{"compound": "tungsten carbide (WC)", "space_group": "P-6m2", "system": "WC-type, equibiaxial tensile strain in the (10-10) plane, relaxed along the plane normal", "method": "DFT (r2SCAN)", "remark": "not checked against measurements; in r2SCAN an instability sets in before the peak", "ideal biaxial strength (first maximum of the true stress) [GPa]": 69.5, "biaxial engineering strain at peak stress [%]": 16, "ideal strength normalized by the biaxial modulus": 0.075}